O12Sc6Se in R-3 was studied in DD-RSH-CAM with spin-orbit coupling, where its computed band gap equals 5.81 eV.
AlTaO4 in C2/m was studied in evGW0, where its computed band gap equals 7.08 eV.
Within HSE06, Ge4Te3Se in P2/c is found to have a computed band gap of 0.59 eV.
Within HSE06, Ca4OSe3 in Pmn21 is found to have a computed band gap of 3.28 eV.
calcium oxalate in Pmna was studied in r2SCAN+rVV10, where its computed band gap equals 3.56 eV.
Within DD-r2SCANH with spin-orbit coupling, Cu6TaNbTe8 in P-4m2 is found to have a computed band gap of 1.63 eV.
sulfuryl fluoride in P41212 was studied in an optimally tuned hybrid, where its computed band gap equals 11.61 eV.
AsCa3I3 in I4132 was studied in DD-r2SCANH with spin-orbit coupling, where its computed band gap equals 3.38 eV.